According to r2SCAN on HSE06 geometries, the Ga-H pair (Ga_Si–H_i) in 4H-SiC (4H polytype, charge -1, spin 1/2, on the quasi-cubic site of Si, about Cs symmetry, nucleus: Si with 4 C at 1.89 to 1.91 Å and 1 H at 2.00 Å, 2.0 Å from the atom with the most spin) (remark: this charge is never the stable one; the isotropic part lacks core polarization) has an isotropic ²⁹Si hyperfine coupling a of -33.8 MHz and an axial ²⁹Si hyperfine coupling b (A∥ = a + 2b) of 0.87 MHz.